Gd1 O6 Sb1 Sr2 (P21/c, monoclinic) by DFT (r2SCAN) => sizes of spin moments (with spin-orbit coupling, Gd) 6.80 μB
Fe2WGa (Fm-3m) by DFT (r2SCAN) => sizes of spin moments (with spin-orbit coupling, Fe) 2.04 μB
Fe1 Ru1 Sb6 (C2/m, monoclinic) by r2SCAN+rVV10 => sizes of spin moments (with spin-orbit coupling, Fe) 2.26 μB
Cs3 Li1 Np3 Se8 (R-3m, rhombohedral) by r2SCAN+rVV10 => sizes of spin moments (with spin-orbit coupling, Np) 2.88 μB
Cs1 Pu1 Te3 Zn1 (Cmcm, orthorhombic) by r2SCAN+rVV10 => sizes of spin moments (with spin-orbit coupling, Pu) 4.80 μB, net spin moment (with spin-orbit coupling) 4.87 μB per formula unit
Ag1 Ba2 O6 Pu1 (C2/m, monoclinic) by r2SCAN+U => sizes of spin moments (with spin-orbit coupling, Pu) 1.23 μB
Cs2 F8 Rb1 U1 (I-4m2, tetragonal) by r2SCAN+U => sizes of spin moments (with spin-orbit coupling, U) 0.80 μB, net spin moment (with spin-orbit coupling) 0.93 μB per formula unit
PbCu2(TeO3)2Cl2 (P21) by DFT (r2SCAN) => sizes of spin moments (with spin-orbit coupling, Cu) 0.64 μB
Ce1 Na2 Np1 Te4 (P2/m, monoclinic) by r2SCAN+rVV10 => sizes of spin moments (with spin-orbit coupling, Ce) 1.05 μB, sizes of spin moments (with spin-orbit coupling, Np) 3.70 μB, net spin moment (with spin-orbit coupling) 4.88 μB per formula unit
K1 O5 Pu1 V1 (C2/c, monoclinic) by DFT (r2SCAN) => sizes of spin moments (with spin-orbit coupling, Pu) 3.28 μB, net spin moment (with spin-orbit coupling) 3.85 μB per formula unit
Li2 Pa1 Pu1 Se4 (P2/m, monoclinic) by DFT (r2SCAN) => sizes of spin moments (with spin-orbit coupling, Pa) 1.10 μB, sizes of spin moments (with spin-orbit coupling, Pu) 4.86 μB, net spin moment (with spin-orbit coupling) 6.77 μB per formula unit
Tl3CuMn2Cl8 (P-3m1) by r2SCAN+U+rVV10 => sizes of spin moments (with spin-orbit coupling, Mn) 4.26 μB